Calculated properties

At the HSE level, RbOH in Cmc21 shows a calculated least direct gap of 5.32 eV.

At the HSE level, thallium metavanadate in Pbcm, orthorhombic shows a calculated least direct gap of 3.92 eV.